Simulation summary

Compound  Symmetry  Case  Functional  N(E) within ~0.2 eV of E_F [states/eV per atom]
Y5Au4Al  P4/mmm  (101) surface, 3.5 Å film  GGA-PBEsol  1.280
Sr2Sc2Bi2S  I4/mmm  (100) surface, 7.3 Å film  HISS  0.440